Calculated properties

crystal; symmetry; case; method; result
Mn3Fe9Co4; Pmmm; -0.75% uniaxial strain along [001]; MEAM (force field); "strain-induced change in total energy 0.228 meV per atom; longitudinal stress in uniaxial tension (+) or compression (−) -0.845 GPa"
BaPbHf2O6; P4/mmm; +2.25% biaxial strain in the (110) plane, other dimensions held; MACE-MPA-0 (machine-learned potential); "strain-induced change in total energy 17.05 meV per atom; mean in-plane stress (negative in compression) 7.846 GPa"
SnSi₃CGe₃; Cm; uniaxial [100] strain of +2%; DFT-PBEsol; "strain-induced change in total energy 3.432 meV per atom; longitudinal stress in uniaxial tension (+) or compression (−) 2.764 GPa"
Ga₄P₃As; Amm2; uniaxial [100] strain of +2.25%; DFT (LDA); "strain-induced change in total energy 4.092 meV per atom; longitudinal stress in uniaxial tension (+) or compression (−) 2.946 GPa"
AlGaSb₂; R3m; uniaxial strain ∥ [11-20]: -4.5%, transverse dimensions constant; DFT-PBEsol; "strain-induced change in total energy 19.61 meV per atom; longitudinal stress in uniaxial tension (+) or compression (−) -4.935 GPa"
SiGe; Cm; uniaxial [100] strain of +1.5%; Tersoff (force field); "strain-induced change in total energy 1.837 meV per atom; longitudinal stress in uniaxial tension (+) or compression (−) 1.688 GPa"
GaAlAs2; R3m; -1.6% biaxial strain in the (0001) plane; GFN1-xTB (tight binding); "strain-induced change in total energy 4.850 meV per atom; mean in-plane stress (negative in compression) -2.163 GPa"
ZnMg₂O₃; C2/m; under biaxial strain of +1.5% in the (001) plane, other dimensions fixed; rigid-ion Morse (force field); "strain-induced change in total energy 5.282 meV per atom; mean in-plane stress (negative in compression) 5.812 GPa"
Sb₄Se₃Te₃; -; sheet, ε_biax = +3% in plane; PET-MAD-S 1.6 (machine-learned potential); "strain-induced change in total energy 11.82 meV per atom; average in-plane stress (tensile positive) 2.024 N/m"
Bi₂Te₃; R-3m; (0001)-plane biaxial strain: -0.8%; PET-OMAD-S+D3(BJ) (machine-learned potential); "strain-induced change in total energy 0.555 meV per atom; mean in-plane stress (negative in compression) -0.381 GPa"
TiGePTe₂; -; sheet, ε_biax = -1% in plane; PET-OMat-S (machine-learned potential); "strain-induced change in total energy 1.242 meV per atom; average in-plane stress (tensile positive) -0.846 N/m"
Ba3SrNb2O9; P63/mmc; -2.25% biaxial strain in the (0001) plane; DFT (r2SCAN); "strain-induced change in total energy 10.37 meV per atom; mean in-plane stress (negative in compression) -4.323 GPa"